Relaxed structures from a DFT study of an ordered monolayer of the alkyne C6H10 (Ge-H* + R-C≡CH → Ge-CH=CHR*, R = butyl) on Ge(111), with one H on each top Ge atom

They can include metastable forms, forms that only their symmetry keeps from distorting, and reference structures, such as a clean host or a free molecule. Many lattices were held, and may come from another functional. Learned potentials proposed many of the starting structures, and made any amorphous part.

A slab (12 C, 18 Ge and 26 H atoms), relaxed in rev-vdW-DF2 with the first 9 atoms held:
56
Lattice="1.9999 10.3921 0 -3.9999 0 0 0 0 36" pbc="T T F"
H 0 0 1
H -2 3.464 1
H 0 6.928 1
Ge 0 0 2.541
Ge -2 3.464 2.541
Ge 0 6.928 2.541
Ge 0 2.309 3.358
Ge -2 5.773 3.358
Ge 0 9.237 3.358
Ge -0.012 2.296 5.822
Ge -1.996 5.763 5.817
Ge 0.001 9.227 5.825
Ge -2.015 1.144 6.673
Ge 0.005 4.606 6.651
Ge -1.999 8.069 6.667
Ge -2.037 1.142 9.144
Ge -0.002 4.592 9.107
Ge -2.03 8.048 9.135
Ge -0.033 6.89 9.948
Ge 1.958 10.362 9.928
Ge -1.998 3.452 9.958
H 1.944 10.354 11.494
C -1.828 3.497 11.909
C 0.095 6.804 11.901
H -2.404 1.502 12.289
H -1.451 4.443 12.322
H 0.845 6.094 12.283
H -1.343 8.268 12.428
C -2.041 2.448 12.716
C -0.593 7.547 12.781
C -1.811 2.41 14.202
C -0.387 7.488 14.267
H 0.993 9.159 14.323
H -1.082 1.599 14.411
H -0.398 4.042 14.353
H 0.347 6.696 14.503
H -2.745 2.071 14.696
H -2.071 4.509 14.671
H -0.681 9.603 14.669
C -1.329 3.706 14.848
H -1.332 7.197 14.767
C 0.084 8.825 14.859
H -0.248 0.031 16.447
C -1.084 3.559 16.352
C 0.374 8.734 16.359
H -0.33 2.767 16.519
H 0.305 5.229 16.549
H 1.136 7.951 16.53
H -2.008 3.201 16.843
H -1.924 0.444 16.865
H -1.381 5.647 16.915
H -0.533 8.388 16.888
C -0.621 4.855 17.014
C 0.848 10.056 16.961
H 1.089 9.953 18.031
H -0.422 4.715 18.089

A slab (12 C, 18 Ge and 26 H atoms), relaxed in rev-vdW-DF2 with the first 9 atoms held:
56
Lattice="-5.9999 3.464 0 -5.9999 -3.464 0 0 0 36" pbc="T T F"
H -8 0 1
H -4 0 1
H 0 0 1
Ge -8 0 2.541
Ge -4 0 2.541
Ge 0 0 2.541
Ge -6 -1.155 3.358
Ge -2 -1.155 3.358
Ge -4 2.309 3.358
Ge -5.999 -1.161 5.819
Ge -9.993 -1.148 5.814
Ge -2.009 -1.141 5.814
Ge -6.006 1.16 6.611
Ge -8.002 -2.3 6.683
Ge -9.994 1.154 6.672
Ge -6.007 1.157 9.047
Ge -9.97 1.145 9.14
Ge -2.005 1.154 9.157
Ge -4.04 0.008 9.91
Ge -5.993 3.441 9.9
Ge -7.948 -0.006 9.979
H -6.012 3.35 11.458
H -3.908 -2.116 11.931
C -4.272 -0.05 11.85
C -7.822 0.094 11.941
H -7.63 1.103 12.339
H -8.151 -1.94 12.397
H -4.56 0.87 12.379
C -4.171 -1.216 12.5
C -7.976 -0.929 12.795
H -6.126 -2.74 13.731
H -10.598 -0.143 13.706
C -4.377 -1.475 13.958
C -5.134 -2.783 14.212
C -7.933 -0.83 14.305
H -4.887 -0.62 14.437
H -3.388 -1.549 14.455
H -6.884 -0.839 14.65
H -8.335 0.147 14.628
H -2.279 0.532 14.61
H -3.739 1.499 14.656
C -2.687 1.487 14.987
H -5.599 1.691 15.512
H -7.09 2.636 15.591
C -11.276 0.377 15.7
C -6.066 2.566 15.989
H -10.27 0.311 16.147
H -5.755 -2.226 16.199
C -2.631 1.5 16.518
H -7.579 -1.971 16.848
H -9.05 -1.016 16.896
H -2.94 -0.64 16.858
H -4.435 0.316 16.892
H -6.139 2.362 17.069
C -3.369 0.326 17.167
H -3.309 0.379 18.266

A slab (12 C, 18 Ge and 26 H atoms), relaxed in rev-vdW-DF2 with the first 9 atoms held:
56
Lattice="1.9999 10.3921 0 -3.9999 0 0 0 0 36" pbc="T T F"
H 0 0 1
H -2 3.464 1
H 0 6.928 1
Ge 0 0 2.541
Ge -2 3.464 2.541
Ge 0 6.928 2.541
Ge 0 2.309 3.358
Ge -2 5.773 3.358
Ge 0 9.237 3.358
Ge 0.004 2.306 5.829
Ge -2.016 5.752 5.824
Ge 0.005 9.235 5.809
Ge -1.994 8.07 6.618
Ge -1.994 1.146 6.668
Ge -0.022 4.61 6.699
Ge -1.979 1.129 9.135
Ge -1.971 8.043 9.06
Ge -0.035 4.593 9.183
Ge 0.033 6.931 9.931
Ge -1.976 10.334 9.901
Ge -2.047 3.422 10.001
H -1.967 10.268 11.465
C -2.289 3.314 11.95
C 0.09 7.217 11.871
H 0.74 8.045 12.194
H -1.072 1.622 12.319
H -2.99 4.044 12.381
H -1.252 5.704 12.501
C -1.763 2.367 12.741
C -0.6 6.539 12.797
H -3.426 0.546 13.97
C -2.059 2.218 14.205
C -0.534 6.821 14.269
H -1.771 0.069 14.356
H 0.134 7.684 14.446
H -2.806 2.973 14.508
C -2.553 0.816 14.594
H -1.536 7.116 14.638
H 0.927 5.279 14.678
H -1.14 2.431 14.79
H -0.745 4.763 14.914
C -0.05 5.609 15.077
H 1.772 9.379 15.884
C -2.929 0.729 16.075
H 0.274 1.466 16.285
H -0.576 8.994 16.411
C -1.389 9.73 16.508
C 0.082 5.884 16.575
H -2.064 1.042 16.69
H 0.8 6.713 16.728
H -2.5 4.274 16.976
H -0.884 6.245 16.971
H -0.195 3.834 17.27
C 0.538 4.653 17.358
H -1.725 9.723 17.557
H 0.666 4.874 18.429

A slab (6 C, 12 Ge and 14 H atoms), relaxed in rev-vdW-DF2 with the first 6 atoms held:
32
Lattice="0 6.9281 0 -3.9999 0 0 0 0 36" pbc="T T F"
H 0 0 1
H -2 3.464 1
Ge 0 0 2.541
Ge -2 3.464 2.541
Ge 0 2.309 3.358
Ge -2 5.773 3.358
Ge -0.006 2.307 5.819
Ge -1.989 5.765 5.822
Ge -2.008 1.145 6.652
Ge -3.987 4.609 6.673
Ge -2.026 1.135 9.109
Ge -0.027 4.584 9.142
Ge -0.03 6.908 9.912
Ge -2.03 3.42 9.965
H -0.035 0.049 11.473
C -1.832 3.476 11.912
H -1.013 2.876 12.337
H -3.3 4.95 12.255
C -2.495 4.343 12.692
H -0.947 6.362 13.546
H -2.622 6.779 13.89
C -2.168 4.669 14.12
C -1.781 6.153 14.243
H -1.343 4.027 14.477
H -3.041 4.47 14.773
H -0.199 1.365 14.987
H -1.859 1.774 15.464
C -0.996 1.135 15.713
C -1.378 6.583 15.653
H -0.53 5.962 15.994
H -2.206 6.381 16.356
H -0.638 1.427 16.713

A slab (6 C, 12 Ge and 14 H atoms), relaxed in rev-vdW-DF2 with the first 6 atoms held:
32
Lattice="0 6.9281 0 -3.9999 0 0 0 0 36" pbc="T T F"
H 0 0 1
H -2 3.464 1
Ge 0 0 2.541
Ge -2 3.464 2.541
Ge 0 2.309 3.358
Ge -2 5.773 3.358
Ge -0.009 2.302 5.821
Ge -1.995 5.772 5.819
Ge -2.01 1.146 6.672
Ge -3.994 4.609 6.657
Ge -1.95 1.112 9.142
Ge -3.973 4.6 9.119
Ge -1.972 3.434 9.918
Ge -3.947 6.883 9.984
H -1.988 3.48 11.484
C -0.212 6.866 11.929
H -3.994 2.017 12.172
H -0.523 5.912 12.383
C -0.278 1.069 12.65
H -3.267 3.511 13.621
H -1.927 1.536 13.829
C -0.893 1.184 14.014
H -0.927 3.955 14.015
H -0.998 0.181 14.464
C -3.99 3.562 14.455
C -0.243 2.157 15.012
H -3.209 5.51 15.069
H -3.294 1.736 15.391
C -3.464 4.534 15.512
H -0.906 2.235 15.895
H -2.556 4.137 15.993
H -0.209 4.706 16.307

A slab (6 C, 12 Ge and 14 H atoms), relaxed in rev-vdW-DF2 with the first 6 atoms held:
32
Lattice="0 6.9281 0 -3.9999 0 0 0 0 36" pbc="T T F"
H 0 0 1
H -2 3.464 1
Ge 0 0 2.541
Ge -2 3.464 2.541
Ge 0 2.309 3.358
Ge -2 5.773 3.358
Ge -3.987 2.3 5.818
Ge -2.01 5.77 5.82
Ge -1.984 1.146 6.671
Ge -0.013 4.605 6.654
Ge -2.034 1.127 9.138
Ge -0.038 4.603 9.113
Ge -2.043 3.446 9.924
Ge -0.036 6.893 9.957
H -2.053 3.489 11.491
C -3.778 6.86 11.894
H -0.828 1.704 12.341
H -3.121 6.058 12.259
C -0.184 0.902 12.727
H -2.179 6.549 14.139
C -3.771 1.069 14.165
H -3.131 1.975 14.198
H -0.343 5.226 14.208
H -0.655 1.336 14.774
C -3.012 6.832 14.802
H -2.291 4.067 15.107
C -3.855 5.599 15.127
H -2.549 0.265 15.739
C -3.07 4.461 15.779
H -0.667 5.899 15.807
H -3.737 3.626 16.046
H -2.572 4.797 16.704
